Simulation summary

| compound | space group | system | theory | shortest F-W distance [Å] | shortest F-N distance [Å] | distance of F from the nearest ideal N site (a vacated one) [Å] |
|---|---|---|---|---|---|---|
| WN | Pm-3m | F bound to the N vacancy, F coordinated by 4 W and 8 N | r2SCAN | 2.23 | 2.88 | 0.00 |